| compound | space group | case | method | result |
|---|---|---|---|---|
| CuGaO<sub>2</sub> | Pna2<sub>1</sub> | (010) facet, outermost layer O, subsurface CuGa | r²SCAN | E<sub>surf</sub> 1.27 J/m^2 |
| defect-spinel Al<sub>2</sub>S<sub>3</sub> | - | (110) facet, outermost layer a half-occupied layer of Al, subsurface Al<sub>3</sub>S<sub>6</sub>, from the bulk band edges | HSE | ionization energy 6.62 eV |
| CdAlAsSe | R3m | neutral point defect V<sub>Se</sub>, Se-rich limit | r2SCAN+rVV10 | formation enthalpy 2.65 eV |
| Nb<sub>2</sub>NiSe<sub>2</sub>S<sub>4</sub> | C2/m | - | r2SCAN+rVV10 | distance between the nearest nickel and sulfur atoms 2.19 angstrom; distance between the nearest niobium and sulfur atoms 2.47 angstrom; distance between the nearest niobium and selenium atoms 2.64 angstrom |